## a-Ga-Zn-O (cation ratio Ga:Zn = 2:1), O atom (neighbours Zn at 1.83 Å (which has 3 O), Zn at 1.87 Å (4 O), Zn at 1.89 Å (4 O)), pristine, quenched model 6
r2SCAN ΔSCF results
remark: not checked against measurements; a learned potential made the glass
O 1s core-level binding energy shift relative to the O average in the defect-free film: -1.05 eV

## Si atom adsorbed on the Rh(100) surface
rev-vdW-DF2 results
q_Bader(ads): 0.76 e
ΔWF on adsorption, 1.16 nm² per adsorbate: -0.05 eV
harmonic ν_max of the adsorbate: 279 cm-1

## ordered Hf0.5Zr0.5O2 in #7, Al–W defect pair (Al_Zr–W_Hf), polar orthorhombic phase, Hf and Zr in alternate (001) planes, charge -2, spin 3/2, about C1 symmetry, nucleus: Hf with 7 O at 2.05 to 2.23 Å, 3.44 Å from the atom with the most spin
HSE06 hybrid DFT results
net spin within the atom's Voronoi cell: 0.007 electrons
atomic d spin population ρd (PAW sphere): 0.006 electrons

## Ru in P63/mmc, in biaxial tension in (11-20), equal strains in the plane, free along its normal
DFT (PBEsol) results
average in-plane true stress at 0.8% biaxial strain: 5.68 GPa
average in-plane true stress at 2% biaxial strain: 13.6 GPa
average in-plane true stress at 4% biaxial strain: 24.8 GPa
average in-plane true stress at 6% biaxial strain: 33.8 GPa

## alpha-Al2O3, Y–Zr defect pair (Y_Al–Zr_Al), charge +1, atom: O with 2 Al at 1.87 to 1.88 Å, 1 Zr at 2.12 Å and 1 Y at 2.35 Å, 2.1 Å from the defect
r2SCAN meta-GGA results
ground-state q_Bader(O): -1.54 e
change in O Bader charge relative to the perfect crystal: 0.13 e

## in-diffusion of H at ferromagnetic Ni(100), 1.8 H nm⁻², initial state: lowest-energy site ≤ 2.15 Å deep, final state: lowest-energy site 2.15–4.3 Å deep
RPBE on rescaled rev-vdW-DF2 geometries results
remark: the same calculation in rev-vdW-DF2 missed its lab check
overall energy barrier without zero-point correction: 0.33 eV

## α-cristobalite SiO2(101) slab carrying 4.9 OCH3 per nm² of surface, surface O atom (bonded to Si, and to Si of the adsorbate; 0.8 Å below the adsorbate-free surface's top heavy atom) beside reacted SiCl4 (split into Cl3Si (on O) and CH3Cl (with CH3 from the slab, with no bond to the surface)), adsorbed at a surface density of 0.61 × 10¹⁴ per cm²
PBEsol ΔSCF on r2SCAN+rVV10 geometries results
remark: its lab check passed, but had no case like this; other products may be lower
EB(O 1s) (adsorbate-free surface E_vac = 0, calibrated to one experimental line): 537.43 eV
XPS chemical shift of O 1s from the substrate component: 0.57 eV

## Ge in Fd-3m, Ti on Ge's site at the 30° Shockley partial, Burgers vector 1/6⟨112⟩, line along ⟨110⟩, glide plane (111), core structure: glide set, with its core atoms paired along the line, one defect per 16.1 Å of line
HSE06 on r2SCAN geometries results
remark: the same calculation in r2SCAN missed its lab check in Si; an electronic state is unsure
binding energy to the dislocation (positive = attractive) at a Fermi level 0.11 eV above the VBM: 0.88 eV
binding energy to the dislocation (positive = attractive) at a Fermi level 0.61 eV above the VBM: 0.65 eV